DFT results

Calculations on an O atom (bonded to 2 In, 1 Ga and 1 Zn; 2.24 Å from the defect) at an O vacancy (charge +2; the missing O was bonded to 2 In and 2 Zn; nearest metals Zn at 2.2 Å, In at 2.4 Å, In at 2.5 Å, Zn at 2.7 Å and Ga at 3.4 Å) in amorphous In-Ga-Zn oxide (In:Ga:Zn = 3:1:1) with DFT-r2SCAN (remark: not checked against measurements; a learned potential made the glass; without the cell's charged background, about 0.2 eV higher per unit of positive charge; with the core hole its sign may differ) yield an initial-state O 1s core-level shift (CLS) from the mean O binding energy in the defect-free film of 0.23 eV and a defect-induced initial-state shift in the O 1s binding energy of the same atom of -0.23 eV.
Calculations on Re solute substituting for Al at the edge dislocation with Burgers vector 1/2⟨110⟩ in Al in Fm-3m, no. 225 (b = 1/2⟨110⟩, line direction ⟨112⟩, slip plane (111), defect spacing of 9.8 Å along the line) with r2SCAN on PBEsol geometries (remark: this method missed its lab check) yield a defect–dislocation interaction energy, with attraction counted as positive of 0.03 eV.
With r2SCAN+rVV10, we obtain for the reaction C (second layer) + Si (top layer) → C (top layer) + Si (second layer) (direct exchange between the top two layers; the two bonded atoms swap places directly, with no adatom or vacancy to help) on H-covered Si(001)-2×1, strained by −1.5% in its plane (2.29 nm² supercell) (remark: not checked against measurements; a spin crossing wasn't calculated; a structure isn't fully relaxed; its electronic state is in doubt) an activation energy Ea of 3.14 eV and an energy barrier of the reverse step of 3.46 eV.
With r2SCAN on HSE06 geometries, we obtain for a Fe dopant on an In site (Fe_In) in bixbyite In2O3 (charge +2, spin 3/2, on the In site with 6 O at a mean 2.18 Å, about S6 symmetry, nucleus: O with 1 Fe at 1.91 Å and 3 In at 2.25 to 2.33 Å, 1.91 Å from the atom with the most spin, mean of 6 alike) (remark: in a test radical the isotropic part was over 25% off the all-electron value) an isotropic hyperfine parameter a for ¹⁷O of -5.03 MHz and an anisotropic ¹⁷O hyperfine coupling constant b (A∥ = a + 2b) of 4.37 MHz.
With DFT-PBEsol, we obtain for the nonpolar Pbcn phase of Hf0.5Zr0.5O2 with 3.12% cation-site Ga and 1.56% anion-site F substitution (σ = 0, single SQS configuration, Zr16Hf15GaO63F) (remark: not checked against measurements) a ΔE vs. Pca2_1 of 77.1 meV per formula unit.
Calculations on a surface N atom (bonded to 3 Si, and to Hf of the adsorbate; 1.4 Å below the adsorbate-free surface's top heavy atom) beside intact adsorbed HfI4 on amorphous Si3N4 (NH2: 4.3 nm⁻², NH: 4.3 nm⁻²) (surface coverage 0.86 nm⁻²) with r2SCAN on r2SCAN+rVV10 geometries (remark: one small patch, and a learned potential made the glass; the surface is metastable, as it has a lower form; at best metastable, as a reacted form is lower) yield a ground-state partial charge on N from Bader analysis of -2.24 e and a final-state Bader charge of N, including the core-hole charge of -1.72 e.
With r2SCAN+rVV10//rev-vdW-DF2, we obtain for the surface step CH3N(CH)CHCN(CH3)CH3* + O* → CH3N(CH)CHCN(CH2)CH3* + OH* on the (0001) face of cobalt (remark: the same calculation in rev-vdW-DF2 missed its lab check; its magnetic state may differ from rev-vdW-DF2's) an energy barrier measured from the isolated adsorbed reactants of 1.19 eV.
With CCSD(T) with measured sublimation enthalpies, we obtain for the reaction 3 MoO2I2(g) + 4 CO(g) → Mo(s) + 2 MoOI3(g) + 4 CO2(g) a reaction enthalpy at 298 K of -2.53 eV.
Calculations on layered hexagonal AlN doped with 8.33 cat% Sc, held flat (εxx = εyy = -1% referred to the wurtzite phase's (0001) plane, one SQS realization, Al44Sc4N48) with r2SCAN+rVV10 yield an average Bader charge per Al atom of 2.53 e, an average Bader charge per Sc atom of 1.84 e and an average Bader charge per N atom of -2.47 e.
With ωB97X-D3(BJ), we obtain for gaseous AlMe3(thf) (name: trimethyl(tetrahydrofuran)aluminium) a central atom–ligand distance d(Al–C) of 1.982 Å, a d(Al–O) of 1.988 Å, a smallest C–Al–C bond angle of 117 deg, a largest ∠C–Al–C of 118 deg, a smallest carbon–aluminum–oxygen angle of 100 deg and a largest ∠C–Al–O of 101 deg.
Calculations on a B atom (in BF2; bonded to 2 F, and to Co of the surface) of reacted BF3 (split into BF2 (on Co) and F (on Si)) on clean CoSi2(111) surface with Si–Co–Si trilayer termination (surface coverage 0.91 nm⁻²) with RPBE ΔSCF on r2SCAN+rVV10 geometries (remark: its lab check passed, but had no case like this; other products may be lower) yield a B 1s core-electron binding energy (CEBE) from EF on a scale anchored to one measured line of 191.58 eV.
Calculations on a C atom (bonded to 3 H and N; one of 2 alike) of intact adsorbed 1,3-dimethylimidazol-2-ylidene on Si0.5Ge0.5(100)-(2×1), with one H on each dimer atom (coverage 0.82 per nm²) with r2SCAN+rVV10 (remark: one random arrangement of the alloy; at best metastable, as a reacted form is lower; a bond of the surface opens) yield a C–H bond length of 1.09 Å, a C–N bond length of 1.46 Å and a height z (z = 0 at the top heavy atom of the adsorbate-free surface) of 1.9 Å.